First-principles data

PbZnSTe (space group P4/mmm, tetragonal) (under 0.5 GPa) was studied in LDA+SOC, where its electronic DOS in a window of about ±0.2 eV centered on the Fermi energy equals 0.371 states/eV per atom and its average Fermi velocity equals 5.219 10⁵ m/s. Cu$_{2}$GaAlO$_{4}$ (space group P2/m, monoclinic) was studied in DFT-LDA, where its calculated E$_{g}$ (direct) equals 1.490 eV.